zinc-blende GeSi in No. 216, I at the Ge position by DD-RSH-CAM (remark: a charge may not be stable) → highest thermodynamically stable charge state 2 e, minimum stable charge state -1 e
InP, B at an interstitial site by DD-RSH-CAM (remark: a lower state may be missing; this method missed its lab check) → highest thermodynamically stable charge state 3 e, minimum stable charge state 0.00 e
4H-SiC in No. 186, Co at an interstitial site by HSE06 hybrid DFT (remark: a lower state may be missing; a further charge may be stable; this method missed its lab check) → highest thermodynamically stable charge state 1 e, minimum stable charge state -1 e
CO on P's site in free-standing monolayer phosphorene by dielectric-dependent range-separated hybrid r2SCAN (remark: a charge is only barely stable) → q_max (stable charge states) 1 e, lowest stable charge state -1 e
anatase (TiO₂), Sr at the Ti position by r2SCAN with HSE06 band edges (remark: a further charge may be stable) → highest thermodynamically stable charge state 0.00 e, minimum stable charge state -2 e
rutile SnO₂ in No. 136, Mn at the Sn position by DD-RSH-CAM (remark: the carriers may be the host's own; a charge may not be stable; this method missed its lab check) → highest thermodynamically stable charge state 2 e
baddeleyite (ZrO₂), As at an interstitial site by HSE06 hybrid DFT (remark: a lower state may be missing; this method missed its lab check) → highest thermodynamically stable charge state 5 e, minimum stable charge state -3 e
β-Ga₂O₃, Pd at an interstitial site by r2SCAN with HSE06 band edges (remark: a further charge may be stable; a lower state may be missing) → highest thermodynamically stable charge state 4 e, minimum stable charge state 0.00 e
cubic TiSrO₃ in No. 221, Mo at an interstitial site by r2SCAN with HSE06 band edges (remark: a lower state may be missing; a further charge may be stable) → highest thermodynamically stable charge state 6 e, minimum stable charge state 0.00 e
GeSi₃ in No. 115, La at the Si position, ordered alloy, 2g site coordinated by 2 Si and 2 Ge, mean distance 2.38 Å by HSE06 hybrid DFT (remark: this method missed its lab check) → highest thermodynamically stable charge state 1 e, minimum stable charge state -1 e
Ge, substitutional Ni by HSE06 hybrid DFT (remark: a further charge may be stable; this method missed its lab check) → highest thermodynamically stable charge state 0.00 e
MgO, B at an interstitial site by HSE06 hybrid DFT (remark: a lower state may be missing; this method missed its lab check) → highest thermodynamically stable charge state 3 e, minimum stable charge state -1 e